Calculated properties

r2SCAN run on Ti₄GeC₂Sb (#187) finished: volume-normalized absorption cross section of a small nanosphere in water (400–700 nm) = 15 μm²/μm³, volume-normalized absorption cross section of a small nanosphere in water (700–1350 nm) = 6.3 μm²/μm³
r2SCAN run on La6RhAg5 (Cmmm) finished: Rh-site Vzz = 2.78 ×10²¹ V/m², Rh-site field-gradient asymmetry parameter = 0.61
r2SCAN+rVV10 run on LiSrPaSe4 (Imma) finished: 6d orbital population per Pa atom (occupied states) = 2.7, 5f orbital population per Pa atom (occupied states) = 1.7, occupied Pa 5f band center relative to the valence band maximum = -1.00 eV, 4p orbital population per Se atom (occupied states) = 4.7, occupied Se 4p band center relative to the valence band maximum = -1.64 eV
r2SCAN run on Sc₃PdPt₂ intermetallic (#164) finished: mean atomic volume = 17.7 Å^3/atom
r2SCAN run on Y₆NiAs₂ (yttrium nickel arsenide) (#189) finished: net spin moment = 0.50 μB per atom
r2SCAN run on RbNa3SnO4 (I41/a) finished: me* = 0.43 m0
r2SCAN run on EuIn intermetallic (#123) finished: In quadrupolar coupling magnitude = 1.86 MHz, position of the highest-frequency peak in the indium NQR spectrum = 0.310 MHz
r2SCAN+rVV10 run on C₁₄H₂₃NO₂ (#2) finished: mean atomic volume = 8.4 Å^3/atom
r2SCAN+rVV10 run on UOAt (#129) finished: calculated bandgap energy = 0.64 eV
r2SCAN run on Zr2AgIn5 (Pbam) finished: mean interband ε″ (800–2500 nm) = 21
r2SCAN run on Sc₃AlC₃ (scandium aluminum carbide) (#62) finished: average net Bader charge per Sc atom = 1.70 e, average net Bader charge per Al atom = 2.28 e, average net Bader charge per C atom = -2.46 e
r2SCAN run on HfPt₂Zn₂ intermetallic (#70) finished: 5d orbital population per Hf atom (occupied states) = 3.2, normalized first moment of the occupied Hf 5d projected density of states about EF = -3.43 eV, 5d orbital population per Pt atom (occupied states) = 9.1, normalized first moment of the occupied Pt 5d projected density of states about EF = -4.02 eV, 3d orbital population per Zn atom (occupied states) = 10, normalized first moment of the occupied Zn 3d projected density of states about EF = -7.73 eV